Computed values

Q: What does DFT-r2SCAN give for Ca2RhAgN (P4/mmm)?
A: The mean density of states in a window of roughly ±0.2 eV centred on E_F is 0.404 states/eV per atom, the polarization-averaged intraband plasma energy is 4.648 eV, the intraband plasma frequency ω_p (E ∥ ab) is 2.674 eV, the ħω_p,c is 7.107 eV, the orientation-averaged ρλ product is 15.19 10⁻¹⁶ Ω m² and the (ρλ)_ab is 40.58 10⁻¹⁶ Ω m².

Task: estimate the DFT-PBEsol result for HfPd (Cmcm).
Answer: mean density of states in a window of roughly ±0.2 eV centred on E_F 0.668 states/eV per atom and average Fermi velocity 3.160 10⁵ m/s

Task: estimate the OFR2 result for monoclinic Hf2TaNbC4 (P2/m, no. 10).
Answer: mean density of states in a window of roughly ±0.2 eV centred on E_F 0.305 states/eV per atom

Q: What does DFT-r2SCAN give for orthorhombic ordered Hf0.5Ti0.5Ge2 (Amm2, no. 38) (+2.4% biaxial (001) strain at constant perpendicular cell length)?
A: The mean density of states in a window of roughly ±0.2 eV centred on E_F is 0.320 states/eV per atom, the energy relative to the unstrained structure is 17.65 meV per atom and the mean biaxial stress (tension positive) is 6.494 GPa.

Task: estimate the HSE12s result for TiCuAg (I4mm).
Answer: mean density of states in a window of roughly ±0.2 eV centred on E_F 0.312 states/eV per atom, DOS spin polarization near E_F 8.18 %, arithmetic mean of the Voigt and Reuss shear moduli 38.78 GPa, Young's modulus E in the Hill approximation 103.8 GPa, elastic stiffness coefficient c11 125.1 GPa and elastic stiffness coefficient c12 110.5 GPa

Q: What does WC give for tetragonal TiWRu4Al2 (P4/mmm, no. 123)?
A: The mean density of states in a window of roughly ±0.2 eV centred on E_F is 0.096 states/eV per atom.

Q: What does TPSS give for tetragonal Ca2La4Pb2ON (I4/mmm, no. 139)?
A: The mean density of states in a window of roughly ±0.2 eV centred on E_F is 0.672 states/eV per atom.

Task: estimate the DFT-r2SCAN result for tetragonal Zr3CuZn2 (P4/mmm, no. 123).
Answer: mean density of states in a window of roughly ±0.2 eV centred on E_F 0.835 states/eV per atom